DFT results

| crystal | space group | case | method | remark | result |
|---|---|---|---|---|---|
| α-quartz SiO<sub>2</sub>(0001) surface at a geminal hydroxyl coverage of 9.7 nm⁻² | - | surface O atom (bonded to H and Si, and to B of the adsorbate; donating an H bond to O; 0.1 Å below the adsorbate-free surface's top heavy atom) beside intact adsorbed BF3, coverage 0.70 per nm² | r²SCAN ΔSCF on r²SCAN+rVV10 geometries | its lab check passed, but had no case like this | core-level O 1s binding energy (from the vacuum level of the adsorbate-free surface, calibrated to one measured line) 539.48 eV; core-level O 1s binding-energy shift (relative to the substrate's own line) 1.47 eV; initial-state part of the O 1s shift (relative to the substrate's own line) 1.13 eV; final-state (screening) part of the O 1s shift (relative to the substrate's own line) 0.34 eV |
| CH<sub>3</sub>NHCCH adsorbed on the Al/Co-terminated CoAl(110) surface | - | - | rev-vdW-DF2 | - | zero-point energy change on adsorption 0.06 eV; net Bader charge on the adsorbate -0.98 e; work function change on adsorption (one adsorbate per 0.91 nm²) -1.01 eV; highest harmonic wavenumber of the adsorbate 3355 cm-1 |
| β-Si<sub>3</sub>N<sub>4</sub>(0001) surface with 6.0 NH<sub>2</sub> and 6.0 NH groups per nm² | - | etch step (*N)2(*NH)SiF + HF(g) → (*N)(*NH)SiF2 + *NH (HF breaking the Si-N back bond (to *N), with a neighbouring group of the surface as the proton's relay), 1.50 nm² cell | transition-state theory on HSE06-D3(BJ)//r²SCAN+rVV10 | r2SCAN+rVV10 missed its lab check on barriers | log10 of the rate of crossing the barrier in s⁻¹ (from the gas at 1 Torr, per free site, 250 °C) -12.9; log10 of the rate of crossing the barrier in s⁻¹ (from the gas at 1 Torr, per free site, 600 °C) -6.8; log10 of the rate constant of crossing the barrier in s⁻¹ (from the adsorbed state, 25 °C) -26.1; log10 of the rate constant of crossing the barrier in s⁻¹ (from the adsorbed state, 250 °C) -9.5; log10 of the rate constant of crossing the barrier in s⁻¹ (from the adsorbed state, 600 °C) -0.7 |
| amorphous In-Ga-Zn oxide (In:Ga:Zn = 1:4:1) | - | Zn atom (neighbours O at 1.90, 1.99, 2.01 and 2.13 Å; H at 1.74 Å; nearest metal Zn at 2.96 Å; 1.74 Å from the defect) at interstitial H (charge 0; as H on metal; nearest metals Zn at 1.7 Å, Zn at 1.8 Å, Ga at 2.9 Å, Ga at 3.0 Å and In at 3.1 Å) | LAK on r²SCAN geometries | a learned potential made the glass; the structure isn't a minimum in HSE06; the isotropic part lacks core polarization; this form is never the stable one in HSE06 | isotropic ⁶⁷Zn hyperfine coupling -46.9 MHz; principal ⁶⁷Zn hyperfine value (smallest in size) -31.4 MHz; principal ⁶⁷Zn hyperfine value (middle in size) -42.7 MHz; principal ⁶⁷Zn hyperfine value (largest in size) -66.6 MHz |
| amorphous In-Ga-Zn-O (In:Ga:Zn = 2:1:1) | - | O atom (bonded to 2 In and 2 Ga; 3.09 Å from the defect) at an O vacancy (charge 0; the missing O was bonded to 3 In and 1 Zn; nearest metals In at 1.8 Å, In at 2.0 Å, Zn at 2.1 Å, In at 2.6 Å and Ga at 3.3 Å) | DFT-r2SCAN | such values missed their lab check; a learned potential made the glass | quadrupole coupling C_Q of ¹⁷O -3.20 MHz; field-gradient asymmetry η 0.29 |
| amorphous InGaZnO4 (cooled at 3 K/ps) | - | Ga atom (bonded to 4 O; to 5 O without the defect; 2.44 Å from the defect) at an O vacancy (charge +2; the missing O was bonded to 1 In and 2 Ga; nearest metals Ga at 2.4 Å, Zn at 2.7 Å, Ga at 2.7 Å, In at 2.8 Å and Zn at 2.8 Å) | HSE06 on r²SCAN geometries | such values missed their lab check; a learned potential made the glass; the sign means little, as η is near 1 | quadrupole coupling C_Q of ⁷¹Ga -14.7 MHz |
| amorphous In-Ga-Zn oxide (In:Ga:Zn = 1:3:2) | - | O atom (bonded to 1 Ga and 2 Zn at 1.79 to 1.94 Å) (the lower in coupling of 2 such), defect-free, quenched sample 2 | LAK on r²SCAN geometries | such values missed their lab check; a learned potential made the glass | quadrupole coupling C_Q of ¹⁷O 4.18 MHz |
| cubic Ru-Al compound RuAl | Pm-3m | Sn atom occupying an Al lattice site | PBEsol on r²SCAN geometries | not checked against measurements | solution energy (against bulk Sn and bulk Al) 1.15 eV |
| CH<sub>3</sub>NH<sub>2</sub> adsorbed on the Al/Ni-terminated NiAl(110) surface | - | - | detailed balance with unit sticking on RPBE//rev-vdW-DF2 | the same calculation in rev-vdW-DF2 missed its lab check on binding energies | log10 of the desorption rate constant in s⁻¹ (200 °C) 11.9; log10 of the desorption rate constant in s⁻¹ (300 °C) 12.6; log10 of the desorption rate constant in s⁻¹ (400 °C) 13.1 |
| amorphous HfO2 | - | reaction Hf-O + CH3OH → Hf-OCH3 + H-O of one molecule with one Hf-O bond, at one 1.92 Å bond picked for a low transition state, with the attacked Hf bonded to 7 O, and the leaving O to 2 Hf at an angle of 113° to the bond | r²SCAN+rVV10 | a learned potential made the glass; other bonds change too; the molecule falls apart with no barrier; the attacked bond doesn't fully break | zero-point correction to the reaction energy (from the free gas and the empty glass) 0.14 eV |
| gaseous TaF3⁻ | - | doublet, anion of: tantalum trifluoride | ωB97X-D3(BJ) | - | shortest Ta-F distance (center to ligand) 1.911 Å; longest Ta-F distance (center to ligand) 1.941 Å; smallest F-Ta-F angle 104 degrees; largest F-Ta-F angle 152 degrees |
| Al3Ir | P63/mmc | jump of one host Al atom into a neighboring Al vacancy, 2.64 Å jump with fractional vector 0, 0, 0.34, from the 4f Al site to an equivalent one | r²SCAN + a wind-force scattering model | this method missed its lab check; the lattice has imaginary phonons in one or more functionals; the scattering model may not suit this case; its sign is often wrong in transition metals | electron-wind coefficient K, the wind's effective charge times the resistivity (negative if pushed along the electron flow) (current along the jump) -253 μΩ cm |
| surface reaction CH<sub>2</sub>CHCH_ads → CHCHCH_ads + H_ads on HfN(100), Hf/N termination | - | - | optB88-vdW//rev-vdW-DF2 | not checked against measurements; the program warned about an electronic state | reaction energy (each species adsorbed separately) 0.14 eV |
| wurtzite GaN with Zn on 16.7% of the cation sites and Nb on 8.33% of the cation sites | - | stress-free, one quasi-random Ga36Zn8Nb4N48 cell | DFT-PBEsol | not checked against measurements | electromechanical coupling kt² 2.1 % |
| β-Ga2O3 | C2/m | P on O's site, charge 0, spin 1/2, on the O site with 3 Ga at a mean 1.91 Å, about Cs symmetry, nucleus: Ga with 6 O at 1.94 to 2.08 Å, 4.51 Å from the atom with the most spin, mean of 2 alike | PBEsol on HSE06 geometries | this charge is never the stable one; the isotropic part lacks core polarization | isotropic ⁶⁹Ga hyperfine coupling a 26.9 MHz; axial ⁶⁹Ga hyperfine coupling b (A∥ = a + 2b) 2.18 MHz |
| hydrogenated amorphous silicon carbide (SiC:H) with 42% H (modelled as Si40C44H60) | - | reaction Si-CH3 + HF → Si-F + CH4 of one molecule with one Si-CH3 bond, at one 1.86 Å bond picked as typical, with the attacked Si bonded to 4 C, and the leaving C to 3 H and 1 Si at angles of 107°, 113° and 114° to the bond, with the molecule beside it, before it reacts | r²SCAN+rVV10 | the glass is a bond-switching model | Bader charge of the attacked Si 2.75 e; Bader charge of the leaving C -0.74 e; Bader charge of the molecule's F -0.80 e; Bader charge of the transferred H 0.72 e |
| surface step CH<sub>3</sub>CH(CH<sub>2</sub>)NC(CH<sub>3</sub>)O* + O* → CH<sub>3</sub>CH(CH)NC(CH<sub>3</sub>)O* + OH* on the (0001) face of cobalt | - | - | optB88-vdW//rev-vdW-DF2 | the same calculation in rev-vdW-DF2 missed its lab check | activation barrier from the separately adsorbed reactants 1.15 eV |
| CoSi | P213 | free-standing 1.31 nm thick (100) film, 24 atomic layers, both faces Co/Si-terminated and cut 0.87 Å above the next Co/Si layer | PBEsol + non-self-consistent spin-orbit coupling on rescaled r²SCAN geometries | functionals differ widely on its moments | density of states at the Fermi level 0.530 states/(eV atom) |
| a-Al<sub>2</sub>O<sub>3</sub> between ruthenium (0001) contacts | - | O atom (bonded to 3 Al at 1.74 to 1.85 Å; 3.5 Å into the amorphous Al2O3 from the electrode's outer plane) in a stack | DFT-r2SCAN | one small model of the interface; the stack has a lower, rebuilt form | Bader charge of O (ground state) -1.74 e; gain of electrons on the atom with a core hole (in the bands within about 1 eV of the Fermi level) -0.01 |
| H-transfer step from adsorbed CH<sub>3</sub>C(O)<sub>2</sub>CHC(CH<sub>2</sub>)O to the Mo(111) surface, CH<sub>3</sub>C(O)<sub>2</sub>CHC(CH<sub>2</sub>)O* → CH<sub>3</sub>C(O)<sub>2</sub>CC(CH<sub>2</sub>)O* + H* | - | - | r²SCAN+rVV10//rev-vdW-DF2 | the same calculation in rev-vdW-DF2 missed its lab check | activation barrier from the adsorbed reactant 0.92 eV |
| MFM capacitor at 0 V (ferroelectric: tetragonal P4mm BaTiO<sub>3</sub> (001), both electrodes: Pt (001)) | - | 13 cation planes thick, ending in BaO, fcc Pt strained to fit the film, abrupt single-domain model, at the interface that the polarization points away from | r²SCAN+rVV10 | not checked against measurements | areal density of contacts from the film's O to the electrode's Pt 6.4 per nm²; shortest length of contacts from the film's O to the electrode's Pt 2.09 Å; mean length of contacts from the film's O to the electrode's Pt 2.09 Å; areal density of contacts from the film's Ba to the electrode's Pt 31.8 per nm²; shortest length of contacts from the film's Ba to the electrode's Pt 2.89 Å; mean length of contacts from the film's Ba to the electrode's Pt 3.56 Å |
| amorphous indium zinc oxide (In:Zn = 2:1 in atomic ratio) with interstitial hydrogen | - | 168-atom sample no. 8, Fermi level at the conduction band minimum, against ½H2 | DFT-HSE06 | a learned potential made the glass; the activation energy is too high, to judge by measurements; corrected for the glass's own relaxation | lowest formation energy plus long-range migration barrier (charge +1) -0.23 eV |
| surface step Rh(CH<sub>2</sub>CHCH<sub>2</sub>)(CO)<sub>2</sub>* + O* → Rh(CH<sub>2</sub>CHCH)(CO)<sub>2</sub>* + OH* on the (211) face of rhodium | - | - | harmonic transition-state theory on r²SCAN+rVV10//rev-vdW-DF2 | the same calculation in rev-vdW-DF2 missed its lab check on barriers; the slab's lower magnetic state isn't used | log10 of the forward rate constant in s⁻¹ (200 °C, per site at unit coverages) -2.0; log10 of the forward rate constant in s⁻¹ (300 °C, per site at unit coverages) 0.7; log10 of the forward rate constant in s⁻¹ (400 °C, per site at unit coverages) 2.6; log10 of the backward rate constant in s⁻¹ (300 °C, per site at unit coverages) -1.4 |
| an isolated pair of neutral Xe and Ta atoms | - | lowest electronic state found, relative to the separate atoms | scalar-relativistic LDA | not checked against measurements | interaction energy (0.4 Å apart) 8435.0 eV; interaction energy (0.45 Å apart) 5824.5 eV; interaction energy (0.5 Å apart) 4157.9 eV; interaction energy (0.6 Å apart) 2276.0 eV; interaction energy (0.7 Å apart) 1302.4 eV; interaction energy (0.8 Å apart) 772.4 eV |
| single Ru adatom on 1.5% biaxially tensile-strained Ti(0001) | - | - | transition-state theory on PBEsol | not checked against measurements | rate per path of hopping in the easiest direction (25 °C) 9.1e+06 s⁻¹; rate per path of hopping in the easiest direction (100 °C) 1.1e+08 s⁻¹; rate per path of hopping in the easiest direction (250 °C) 2e+09 s⁻¹; rate per path of hopping in the easiest direction (400 °C) 9.6e+09 s⁻¹ |
| a-In-Ga-O (cation ratio In:Ga = 3:1) | - | O atom (bonded to 1 In and 2 Ga; 3.18 Å from the defect) at interstitial H (charge +1; as a hydroxyl; nearest metals Ga at 2.4 Å, In at 2.5 Å, Ga at 2.5 Å, In at 2.6 Å and In at 3.3 Å) | DFT-r2SCAN | such values missed their lab check; a learned potential made the glass | quadrupole coupling C_Q of ¹⁷O 5.19 MHz; field-gradient asymmetry η 0.58 |
| Zr in place of Ti at the 180° domain wall on (100) in tetragonal PbTiO3 | - | with a and b clamped to SrTiO3, charge 0, defect at (0.5, 0.5, 0.5) of the non-polar parent's cell, one defect per 145 Å² of wall, wall moving held flat | HSE06 on r²SCAN+rVV10 geometries | not checked against measurements; may not be converged with the cell's length | barrier for the wall to step through the defect (easier direction) 0.759 eV; barrier for the wall to step through the defect (harder direction) 0.759 eV; highest overall climb for the wall to pass the defect (easier direction) 1.038 eV; highest overall climb for the wall to pass the defect (harder direction) 1.040 eV; barrier for the same area of wall without the defect 0.934 eV |
| gas-phase dissociative electron attachment e⁻ + GaMe2(iPr) → GaMe(iPr)⁻ + CH3 | - | - | CCSD(T)//ωB97X-D3(BJ) | not checked against measurements | thermochemical threshold energy at 0 K 2.11 eV |
| a-Ga-Zn-O (cation ratio Ga:Zn = 1:2) | - | O atom (bonded to 2 Ga and 1 Zn; to 3 Ga without the defect; 3.82 Å from the defect) at interstitial H (charge -1; as a hydroxyl; nearest metals Ga at 2.3 Å, Zn at 2.4 Å, Ga at 2.7 Å, Ga at 2.8 Å and Zn at 2.9 Å) | LAK on r²SCAN geometries | such values missed their lab check; a learned potential made the glass; metals trap two of the electrons, and in HSE06 such forms are almost never as stable as charge +1 | quadrupole coupling C_Q of ¹⁷O 5.91 MHz |
| a-In-Zn-O (cation ratio In:Zn = 1:3) | - | Zn atom (bonded to 4 O; 3.62 Å from the defect) at an O vacancy (charge +2; the missing O was bonded to 3 In and 1 Zn; nearest metals Zn at 1.7 Å, In at 2.6 Å, In at 2.7 Å, In at 2.8 Å and Zn at 3.2 Å) | HSE06 on r²SCAN geometries | such values missed their lab check; a learned potential made the glass; includes a lasting rearrangement of the glass | quadrupole coupling C_Q of ⁶⁷Zn 17.5 MHz |
| thermal ALD of ruthenium on Ru(0001) with [RuCl2(CO)3]2 as the precursor and NH3 as the co-reactant | - | doses: 10 Pa for 2 s then 100 Pa for 10 s, with 5 s purges | a mean-field microkinetic model on r²SCAN+rVV10//rev-vdW-DF2 (worse than guessing on published processes) | this model missed its lab check; depends on steps whose barriers are unknown; the model has no sink for the precursor's carbon, so any that stays limits growth; no growth of Ru; that may be false, as this functional puts deposition too far uphill | net Ru growth per cycle (100 °C) 0.00 atoms/nm²; net Ru growth per cycle (200 °C) 0.00 atoms/nm²; net Ru growth per cycle (300 °C) 0.032 atoms/nm² |
| isolated neutral Sc–Pd atom pair | - | lowest electronic state found, relative to the separate atoms | scalar-relativistic Hartree-Fock | not checked against measurements | interaction energy (0.6 Å apart) 958.9 eV; interaction energy (0.7 Å apart) 543.8 eV; interaction energy (0.8 Å apart) 313.1 eV; interaction energy (0.9 Å apart) 187.3 eV; interaction energy (1 Å apart) 115.7 eV; interaction energy (1.1 Å apart) 72.76 eV |